Simulation summary

We ran PET-OMAD-S (machine-learned potential) on ordered Mg₀.₂₅Cd₀.₂₅Zn₀.₅S in R3m, rhombohedral and found that its G_VRH is 23.07 GPa, its Young's modulus (Voigt–Reuss–Hill average) is 61.90 GPa, its C11 is 96.67 GPa, its C12 is 49.67 GPa, its C13 is 44.83 GPa and its C33 is 115.5 GPa.

When AgNiCo in P3m1, trigonal is calculated with EAM (force field), the G_VRH is 42.82 GPa, the Young's modulus (Voigt–Reuss–Hill average) is 116.2 GPa, the C11 is 205.2 GPa, the C12 is 104.5 GPa, the C13 is 92.68 GPa and the C33 is 228.2 GPa.

We ran MACE-MPA-0 (machine-learned potential) on RhLaSi₂ in Cmcm, orthorhombic and found that its G_VRH is 39.58 GPa, its Young's modulus (Voigt–Reuss–Hill average) is 104.8 GPa, its isotropic Poisson ratio (VRH) is 0.324, its polycrystalline longitudinal sound velocity is 4.897 km/s, its shear sound speed (polycrystalline) is 2.499 km/s and its Debye characteristic temperature from elastic data is 309.6 K.

We ran MACE-MPA-0 (machine-learned potential) on ZnCa₃O₄ in Amm2, orthorhombic and found that its G_VRH is 15.38 GPa, its Young's modulus (Voigt–Reuss–Hill average) is 42.80 GPa, its isotropic Poisson ratio (VRH) is 0.392, its polycrystalline longitudinal sound velocity is 5.365 km/s, its shear sound speed (polycrystalline) is 2.264 km/s and its Debye characteristic temperature from elastic data is 294.8 K.

When Al₃Ga₂N₃P₂ in R3m, rhombohedral is calculated with SevenNet-0 (machine-learned potential), the G_VRH is 33.07 GPa, the Young's modulus (Voigt–Reuss–Hill average) is 87.76 GPa, the C11 is 112.6 GPa, the C12 is 42.40 GPa, the C13 is 73.06 GPa and the C33 is 222.5 GPa.

We ran PET-MAD-S 1.6 (machine-learned potential) on Al₃In₄Sb₂As₅ in R3m, rhombohedral and found that its G_VRH is 26.84 GPa, its Young's modulus (Voigt–Reuss–Hill average) is 69.46 GPa, its C11 is 95.27 GPa, its C12 is 38.36 GPa, its C13 is 32.59 GPa and its C33 is 108.5 GPa.

We ran SevenNet-l3i5 (machine-learned potential) on PtPb₂O₂F₂ in I4/mmm, tetragonal and found that its G_VRH is 28.73 GPa, its Young's modulus (Voigt–Reuss–Hill average) is 78.30 GPa, its C11 is 182.9 GPa, its C12 is 107.8 GPa, its C13 is 61.52 GPa and its C33 is 98.87 GPa.

We ran SevenNet-l3i5 (machine-learned potential) on Ga₂SSeTe in Cm, monoclinic and found that its G_VRH is 13.50 GPa, its Young's modulus (Voigt–Reuss–Hill average) is 34.19 GPa, its isotropic Poisson ratio (VRH) is 0.267, its polycrystalline longitudinal sound velocity is 3.070 km/s, its shear sound speed (polycrystalline) is 1.732 km/s and its Debye characteristic temperature from elastic data is 189.1 K.

When CoCl2 in P-3m1 is calculated with r2SCAN+rVV10, the G_VRH is 14.59 GPa, the Young's modulus (Voigt–Reuss–Hill average) is 37.62 GPa, the maximum local spin moment is 2.624 Bohr magnetons, the energy per atom referenced to the R3̄m structure is -0.08 meV atom⁻¹ and the isotropic Poisson ratio (VRH) is 0.289. Experiment gives CoCl2 (rhombohedral, R-3m) an ordered moment of 3.1 μB (for Co, neutron diffraction).

When Cu₃Ru₂Y in P6/mmm, hexagonal is calculated with PET-OMat-S (machine-learned potential), the G_VRH is 46.67 GPa, the Young's modulus (Voigt–Reuss–Hill average) is 125.7 GPa, the C11 is 189.7 GPa, the C12 is 142.5 GPa, the C13 is 71.01 GPa and the C33 is 280.7 GPa.

We ran PET-OMat-S (machine-learned potential) on RuZr₂Ge₂ in P4/mbm, tetragonal and found that its G_VRH is 90.68 GPa, its Young's modulus (Voigt–Reuss–Hill average) is 226.6 GPa, its C11 is 267.9 GPa, its C12 is 129.2 GPa, its C13 is 89.46 GPa and its C33 is 219.6 GPa.

We ran PET-OMat-S (machine-learned potential) on SrLi₂GeS₃Se in Cm, monoclinic and found that its G_VRH is 21.45 GPa, its Young's modulus (Voigt–Reuss–Hill average) is 54.32 GPa, its isotropic Poisson ratio (VRH) is 0.266, its polycrystalline longitudinal sound velocity is 4.544 km/s, its shear sound speed (polycrystalline) is 2.566 km/s and its Debye characteristic temperature from elastic data is 302.1 K.

When Ni3Cu2Al in C2/m is calculated with EAM (force field) (remark: doubtful: the cell is unstable against strain in DFT), the G_VRH is 24.97 GPa, the Young's modulus (Voigt–Reuss–Hill average) is 69.23 GPa, the C11 is 184.5 GPa, the C12 is 74.38 GPa, the C13 is 47.51 GPa and the C33 is 206.6 GPa.

We ran PET-MAD-S 1.6 (machine-learned potential) on ordered Sn₀.₂₅Ge₀.₁₂₅Si₀.₆₂₅ in Imm2, orthorhombic and found that its G_VRH is 37.91 GPa, its Young's modulus (Voigt–Reuss–Hill average) is 96.10 GPa, its frequency of the highest optical mode at Γ in the computed cell is 442.4 cm^-1, its relative energy E_rel (reference: Amm2 ordering) is 11.71 meV atom⁻¹, its isotropic Poisson ratio (VRH) is 0.267 and its hardness (Vickers, empirical estimate) is 5.725 GPa.

We ran SevenNet-l3i5 (machine-learned potential) on CrNb₃ in P6₃/mmc, hexagonal and found that its G_VRH is 39.51 GPa, its Young's modulus (Voigt–Reuss–Hill average) is 111.3 GPa, its isotropic Poisson ratio (VRH) is 0.408, its polycrystalline longitudinal sound velocity is 5.623 km/s, its shear sound speed (polycrystalline) is 2.215 km/s and its Debye characteristic temperature from elastic data is 290.4 K.

When InMg₃Zn₄La₄ in Pm, monoclinic is calculated with PET-OMat-S (machine-learned potential), the G_VRH is 13.94 GPa, the Young's modulus (Voigt–Reuss–Hill average) is 37.81 GPa, the isotropic Poisson ratio (VRH) is 0.356, the polycrystalline longitudinal sound velocity is 3.389 km/s, the shear sound speed (polycrystalline) is 1.603 km/s and the Debye characteristic temperature from elastic data is 182.1 K.

When Ir₇Ni₂Fe₂Mn in Cmm2, orthorhombic is calculated with PET-OMat-S (machine-learned potential), the G_VRH is 122.7 GPa, the Young's modulus (Voigt–Reuss–Hill average) is 303.5 GPa, the isotropic Poisson ratio (VRH) is 0.237, the polycrystalline longitudinal sound velocity is 4.586 km/s, the shear sound speed (polycrystalline) is 2.693 km/s and the Debye characteristic temperature from elastic data is 374.8 K.

We ran PET-MAD-S 1.6+D3(BJ) (machine-learned potential) on Zn₃BeS₂Se₂ in R3m, rhombohedral and found that its G_VRH is 36.72 GPa, its Young's modulus (Voigt–Reuss–Hill average) is 94.43 GPa, its C11 is 128.1 GPa, its C12 is 47.03 GPa, its C13 is 41.19 GPa and its C33 is 146.5 GPa.

We ran DFT (PBEsol) on Co4NiCu in P-6 and found that its G_VRH is 98.37 GPa, its Young's modulus (Voigt–Reuss–Hill average) is 257.7 GPa, its C11 is 369.5 GPa, its C12 is 185.5 GPa, its C13 is 126.0 GPa and its C33 is 421.1 GPa.

We ran SevenNet-l3i5 (machine-learned potential) on Ni₃Ta₂ in P4/nmm, tetragonal and found that its G_VRH is 43.05 GPa, its Young's modulus (Voigt–Reuss–Hill average) is 120.0 GPa, its C11 is 227.2 GPa, its C12 is 212.8 GPa, its C13 is 159.1 GPa and its C33 is 205.2 GPa.

We ran MACE-MPA-0 (machine-learned potential) on CrHf₄N₄ in I4/m, tetragonal and found that its G_VRH is 69.53 GPa, its Young's modulus (Voigt–Reuss–Hill average) is 187.2 GPa, its C11 is 250.6 GPa, its C12 is 211.6 GPa, its C13 is 112.5 GPa and its C33 is 469.9 GPa.

When ScNiSb in F-43m (on the lattice of LuNiSb) is calculated with AM05+U, the G_VRH is 58.17 GPa, the Young's modulus (Voigt–Reuss–Hill average) is 140.7 GPa, the C11 is 162.2 GPa, the C12 is 39.94 GPa, the C44 is 56.29 GPa and the maximum local spin moment is 0.000 Bohr magnetons.

When NiHfGeSi in P4/nmm, tetragonal is calculated with MACE-MPA-0 (machine-learned potential), the G_VRH is 78.50 GPa, the Young's modulus (Voigt–Reuss–Hill average) is 194.7 GPa, the C11 is 217.2 GPa, the C12 is 75.80 GPa, the C13 is 95.91 GPa and the C33 is 159.5 GPa.

We ran MACE-MPA-0 (machine-learned potential) on Al₃Pt₄MgCa₂ in P4̄m2, tetragonal and found that its G_VRH is 22.72 GPa, its Young's modulus (Voigt–Reuss–Hill average) is 62.55 GPa, its C11 is 116.4 GPa, its C12 is 48.44 GPa, its C13 is 81.32 GPa and its C33 is 125.4 GPa.